DFT results

compound  symmetry  system  measured  method  result
MnNi<sub>3</sub>F<sub>8</sub>  P2/m, #10  neutral Mn<sub>Ni</sub> (site 1 of 2), supercell of 24 atoms  -  HSE06  calculated widest gap near the Fermi level 4.241 eV; calculated gap between filled and empty levels 4.241 eV; net spin moment of the cell 3 μB; largest spin moment on one atom 4.614 μB
lithium aluminum disulfide  P3m1, #156  -  -  HSEsol  calculated widest gap near the Fermi level 2.582 eV; calculated gap between filled and empty levels 2.582 eV
magnesium iodide  -  isolated sheet  -  HSE06  calculated widest gap near the Fermi level 4.621 eV; calculated gap between filled and empty levels 4.621 eV
silicon carbide  R3m, #160  Ga<sub>Si</sub>, (111)-oriented, in-plane biaxial strain of -1%, 1 of 16 sites doped  undoped SiC (α, P63mc): band gap = 3.02 eV (indirect)  GFN1-xTB (tight binding)  calculated widest gap near the Fermi level 1.697 eV; calculated gap between filled and empty levels 0.000 eV
Mg<sub>4</sub>CdSe<sub>5</sub>  Cm, #8  neutral Cd<sub>Mg</sub> (site 3 of 4), supercell of 30 atoms  -  PBE0  calculated widest gap near the Fermi level 3.316 eV; calculated gap between filled and empty levels 3.316 eV
Ge<sub>4</sub>SSe<sub>7</sub>  C2, #5  -  -  HSE06@PBE  calculated widest gap near the Fermi level 2.590 eV; calculated gap between filled and empty levels 2.590 eV
scandium(III) telluride  -  As<sub>Te</sub> (6-fold site) in a sheet, dopant: As, 8.33%  -  HSE06  calculated widest gap near the Fermi level 0.689 eV; calculated gap between filled and empty levels 0.000 eV
2H delafossite copper gallium oxide  -  -  CuGaO2 (phase not stated): optical gap = 3.6 eV (direct absorption edge, at F and L points)  HSE06  calculated widest gap near the Fermi level 2.419 eV; calculated gap between filled and empty levels 2.419 eV